Calculated properties

Q: What does PBE give for PbFCl-type LaOI in P4/nmm?
A: The bulk modulus B0 is 14 GPa.

Task: estimate the LDA result for zinc blende ZnS in F-43m, #216.
Answer: bulk modulus B0 87 GPa
Experimentally, it has a bulk modulus of 77.1 GPa (sphalerite, 298 K, adiabatic).